Task: estimate the DFT (r2SCAN) result for Pd2PtTa (I-4m2, tetragonal).
Answer: average atomic basin volume of tantalum from Bader analysis 12.6 Å^3, average atomic basin volume of palladium from Bader analysis 15.3 Å^3 and average atomic basin volume of platinum from Bader analysis 18.1 Å^3